First-principles data

Within r2SCAN, the terbium cobalt germanide TbCoGe (No. 62) is found to have a Curie–Weiss temperature excluding 4f moments of -158 K. Sm3NiGaS7 (P63) was studied in r2SCAN, where its Curie–Weiss temperature excluding 4f moments equals -98 K.